Simulation summary

Calculations on the reaction CH3* + H* → CH4(g) (recombinative desorption) at two neighbouring top atoms (Ge-CH3 and Sn-H) on otherwise H-saturated Ge(111) (surface cell area 1.25 nm²) with transition-state theory on rev-vdW-DF2//r2SCAN+rVV10 (remark: r2SCAN+rVV10 missed its lab check on barriers) yield a log10(k/s⁻¹) at 300 °C of -3.7, a log10(k/s⁻¹) at 400 °C of -1.1 and a log10(k/s⁻¹) at 500 °C of 0.7. Calculations on one impact of a neutral 25 eV Ne atom on Si(100)-(2×1):Cl with one Cl per dimer Si atom (0° incidence (along the normal), aimed 0.1 Å from the top Si atom, passing an Cl 1.9 Å above the top at 0.75 Å and an Si at the top at 0.10 Å, slab temperature 0 K) with r²SCAN (remark: not checked against measurements; one trajectory, not a mean) yield a permanent energy change of the relaxed substrate and any sputtered or scattered species at rest, referenced to the unbombarded substrate and free projectile of 7.08 eV. Calculations on gaseous HfCp2Br2 (name: dibromobis(cyclopentadienyl)hafnium) with binary-encounter-Bethe (BEB) theory on G0W0 levels//ωB97X-D3(BJ) (remark: not checked against measurements) yield a total ionisation cross section σ_ion for 10 eV electrons of 0.684 Å², a total ionisation cross section σ_ion for 12 eV electrons of 3.45 Å², a total ionisation cross section σ_ion for 15 eV electrons of 8.44 Å², a total ionisation cross section σ_ion for 20 eV electrons of 16.8 Å², a total ionisation cross section σ_ion for 30 eV electrons of 28.0 Å² and a total ionisation cross section σ_ion for 50 eV electrons of 36.1 Å². Calculations on an ordered monolayer of the amine C4H11N (R-NH2 → RNH2*, R = butyl) on bare WC(0001), ending in W (molecules packed at 3.9 per nm², 2 to a cell) with rev-vdW-DF2 (remark: this kind of calculation missed its lab check) yield an adlayer thickness from the outermost atom of the uncoated surface to that of the adsorbates, disregarding hydrogen of 5.8 angstrom. Calculations on *MoOF₄ → *MoF₄ + *O on CH₃*-precovered Mo(110), 7.1 CH₃* nm⁻² (1.12 nm² surface supercell) with harmonic transition-state theory on rev-vdW-DF2 (remark: this method missed its lab check on clean surfaces' barriers; the layer rearranges into a higher form than its reference, and a lower one may exist; may be too fast, as any rise to the separated fragments isn't counted) yield a log10 of the forward rate constant in s⁻¹ at 200 °C of 9.0, a log10 of the forward rate constant in s⁻¹ at 300 °C of 9.6 and a log10 of the forward rate constant in s⁻¹ at 400 °C of 10.0. With optB88-vdW//rev-vdW-DF2, we obtain for the reaction Rh(MeCp)(chd)* → Rh(cyclo[CH2CHCHCHCHCH])(MeCp)* + H* on Rh(211) precovered with 11.2 H per nm² (1.78 nm² cell, chd: 1,3-cyclohexadiene) (remark: the same calculation in rev-vdW-DF2 missed its lab check on clean surfaces' barriers; the barrier may be too low, as DFT didn't follow the whole path; DFT didn't follow the whole path) a transition-state energy relative to the gas-phase reactant of -1.94 eV. Calculations on an N atom (bonded to 2 C and W; accepting an H bond from O) of intact adsorbed W(NtBu)2(NMe2)2 on a-Al₂O₃ (7.2 OH/nm²) (surface coverage 0.45 nm⁻²) with PBEsol ΔSCF on r2SCAN+rVV10 geometries (remark: its lab check passed, but had no case like this; one small patch, and a learned potential made the glass; the surface is metastable, as it has a lower form; at best metastable, as a reacted form is lower) yield a N 1s binding energy (referenced to the vacuum level of the adsorbate-free surface, calibrated to one measured line) of 402.98 eV. Calculations on B at an interstitial site in cubic ordered Ga₀.₂₅Al₀.₇₅P in P4̄3m, No. 215 (alloy with an ordered atomic arrangement) with HSE (remark: a lower state may be missing; this method missed its lab check) yield a highest stable defect charge state of 3 e and a lowest value of q among the stable charge states of -1 e. With r²SCAN, we obtain for Ag at the Mo(110)/β-Si₃N₄(0001) coincidence interface (interfacial solute density of one atom per 1.05 nm², 15:2 surface cells in coincidence at 19.5°, Si₃N₄ side strained by 3.6% and 1.5%) (remark: this method missed its lab check; an idealized interface, with no sites tried inside the Si3N4; the fracture surfaces are metastable) a Rice-Wang ΔW_sep per solute, solute retained on the cleaved Mo surface (< 0 embrittling) of -0.58 eV and a solute-induced change in work of separation, with the solute on the Mo side after fracture of -0.09 J/m². Calculations on the band of the Si-O stretch of OH bonded to Si (mixed with the motion of the slab's own bonds; 3 modes per cell) at the reacting site after the step Al-O-H* + HfCl4 → Al-O-HfCl3* + HCl (earlier: AlMe3 monomer binds at O-H and loses Me as CH4, then H2O replaces the grafted group's Me with OH, releasing CH4 (twice)) on (101) surface of α-cristobalite SiO₂ with 4.9 Q³ silanols/nm² (1.6 nm² supercell) with rev-vdW-DF2 (remark: such values missed their lab check in r2SCAN+rVV10; the product may have lower forms) yield a mean harmonic wavenumber weighted by IR intensity of 939 cm⁻¹. With HSE, we obtain for S incorporated on the O sublattice in ordered Hf₀.₅Zr₀.₅O₂ in Pc, No. 7 (polar orthorhombic phase, Hf and Zr in alternate (001) planes, charge -1, spin 1/2, on the O site with 1 Hf and 2 Zr at a mean 2.11 Å, about C1 symmetry, nucleus: O with 2 Zr at 2.13 to 2.14 Å and 2 Hf at 2.15 to 2.20 Å, 2.13 Å from the atom with the most spin) a ¹⁷O hyperfine coupling (A_xx + A_yy + A_zz)/3 of 1.12 MHz, a ¹⁷O dipolar hyperfine coupling T (A∥ = a_iso + 2T) of -5.88 MHz, a ¹⁷O quadrupole coupling constant of -1.08 MHz, a quadrupolar asymmetry parameter η_Q of 0.63, a site spin magnetisation (Voronoi-cell integration) of 0.071 electrons and a local p-channel spin population (PAW-sphere projection) of 0.013 electrons. Calculations on the band of the Al-O stretch of O bonded to Al and Hf (mixed with the Hf-O stretch of O bonded to Al and Hf; one mode per cell) at the reacting site after the step O-H* + Hf(NMe2)4 → O-Hf(NMe2)3* + HNMe2 on AlN(10-10), with one OH on each top Al and one H on each top N (0.9 nm² cell) with GGA-PBEsol (remark: the product may have lower forms) yield an average bond length for the stretching mode of 1.724 angstrom.